First-principles data

Formula; Symmetry; System; Theory; Remark; Result
aqueous Ga-N bond-breaking reaction between HF and the [Ga(OH)₃-NH₂]⁻ cluster model of GaN in caustic solution; -; with 3 extra explicit water molecules and 1 M etchant, route where the new group first attaches to the metal; ωB97M-V/SMD//B3LYP-D4; "this method missed its lab check; includes the metal's uptake of water; the metal may hold too few waters"; "electronic energy of the reactant complex relative to the separated reactants -132.9 kJ/mol; electronic energy of the first transition state relative to the separated reactants (Ga-F forms) -122.2 kJ/mol; electronic energy of the intermediate relative to the separated reactants (with the bond whole and a new group other than water on the metal) -151.3 kJ/mol; electronic energy of the second transition state relative to the separated reactants (Ga-N breaks) -118.1 kJ/mol; electronic energy of the product complex relative to the separated reactants -124.5 kJ/mol"
CaAu2Si2; I4/mmm; r2SCAN structure; HSE06 + Boltzmann transport with a constant mean free path; the same calculation in r2SCAN missed its lab check; "apparent carrier density from the size of the mean Hall coefficient at 295 K 18.9 ×10²² cm⁻³; Hall mobility at 295 K per nm of mean free path 0.220 cm²/(V s)"
amorphous InGaZnO₄ generated with a cooling rate of 270 K/ps; -; Zn atom (bonded to 5 O at 1.97 to 2.12 Å), defect-free, melt-quenched sample 6; r²SCAN with semicore states; "such values missed their lab check; a learned potential made the glass; the sign means little, as η is near 1"; quadrupole coupling C_Q of ⁶⁷Zn 5.9 MHz
the gas-phase reaction GaMe2 → GaMe + Me; -; -; a collision-limit estimate on PBE0-D3(BJ); not checked against measurements; "log10 of an upper bound on the high-pressure rate constant in s⁻¹ (200 °C) 0.7; log10 of an upper bound on the high-pressure rate constant in s⁻¹ (300 °C) 3.6; log10 of an upper bound on the high-pressure rate constant in s⁻¹ (400 °C) 5.5"
diamond cubic Si; Fd-3m; As on Si's site next to Zn on Si's site, charge -1, atom: As with 3 Si at 2.39 Å and 1 Zn at 2.46 Å, part of the defect; PBEsol ΔSCF on r²SCAN geometries; "such values missed their lab check; one k-point can split like atoms by about 0.3 eV"; core-level As 3d binding-energy shift (relative to As on Si's site at charge +1) -1.09 eV
Cu_2 on α-cristobalite SiO₂(101) with 4.9 F/nm²; -; not reacted with the substrate; rev-vdW-DF2; the same calculation in r2SCAN+rVV10 missed its lab check; energy of the heaped or upright form less the flat-lying form -0.06 eV
an isolated pair of neutral Mo and Ir atoms; -; lowest electronic state found; scalar-relativistic r²SCAN; -; "energy of the next electron configuration found above the lowest (1.4 Å apart) 0.89 eV; energy of the next electron configuration found above the lowest (1.5 Å apart) 0.94 eV; energy of the next electron configuration found above the lowest (1.6 Å apart) 0.98 eV; energy of the next electron configuration found above the lowest (2 Å apart) 0.62 eV"
gas-phase dissociative ionization e⁻ + SiMe3(OEt) → SiMe2(OEt)⁺ + CH3 + 2 e⁻; -; -; r²SCAN-D4//ωB97X-D3(BJ); not checked against measurements; thermochemical threshold energy at 0 K 9.64 eV
(La,Al):Hf₀.₅Zr₀.₅O₂, tetragonal P42/nmc, 3.12% La plus 3.12% Al cation-site substitution with compensating vacancies on 1.56% of O sites; -; relaxed lattice parameters and positions (zero stress), one Hf₁₅Zr₁₅LaAlO₆₃ SQS, no configurational averaging; r²SCAN+rVV10; "the tetragonal cell is distorted, and is tetragonal only on average; the cell is held, and may deform if free"; effective polar phonon frequency 235 cm-1
Ru(0001) surface with a 1/4 ML p(2×2) oxygen adlayer in hcp hollow sites; -; "surface Ru atom (bonded to O and 9 Ru, and to I of the adsorbate; 1.1 Å below the adsorbate-free surface's top heavy atom; one of 3 alike) beside intact adsorbed HfI4, adsorbate coverage of 0.99 per nm²"; r²SCAN ΔSCF on r²SCAN+rVV10 geometries; "its lab check passed, but had no case like this; partly dissociated, with a bond stretched by over 18%; a bond of the surface opens"; "core-level Ru 3d5/2 binding energy (from the Fermi level, calibrated to one measured line) 280.10 eV; core-level Ru 3d5/2 binding-energy shift (relative to the substrate's own line) 0.11 eV; initial-state part of the Ru 3d5/2 shift (relative to the substrate's own line) 0.18 eV; final-state (screening) part of the Ru 3d5/2 shift (relative to the substrate's own line) -0.07 eV"
substitutional defect Ni_W in an unsupported 2H-WS₂ sheet one monolayer thick; -; -; rev-vdW-DF2; "a lower bound, as the guest's own compounds aren't counted; not checked against measurements"; "formation energy when neutral (W-rich, with Ni from fcc Ni) 4.35 eV; formation energy when neutral (S-rich, with Ni from fcc Ni) 1.86 eV"
aqueous conversion of [Sr(C2H4NO2)(H2O)7]⁺ (dodecahedral, singlet, ligand bound by 1 carboxyl O) to [Sr(C2H4NO2)(H2O)6]⁺ (square antiprismatic, singlet, ligand bound by 1 amine N and 1 carboxyl O); -; "balanced by liquid water; ligand, in any protonation state: glycinate"; PBE0-D3(BJ)/SMD//B3LYP-D4 with no outer waters; not checked against measurements; standard Gibbs energy change at 25 °C 6.2 kJ/mol